Computed values

r2SCAN on r2SCAN+rVV10 geometries predicts that an O atom (bonded to H and C; donating an H bond to F, donating an H bond to O) of intact adsorbed hexafluoroacetylacetone (enol) on surface-fluorinated (-111)-oriented monoclinic HfO2 (fluorine areal density 18.3 nm⁻²) (surface concentration Γ = 0.76 nm⁻²) (remark: the surface is metastable, as it has a lower form; a bond of the surface opens) has a ground-state Bader charge of O of -1.22 e, a Bader charge on O in the core-hole state, including the charge of the hole of -0.76 e and a screening electrons gained by the adsorbate with the core hole (Bader count, which overstates charge transfer) of 0.09.